Calculated properties

NaTlCl3 [R3]
functional: r²SCAN+rVV10
shortest Tl–Cl bond length: 2.60 Å
shortest Na–Cl bond length: 2.72 Å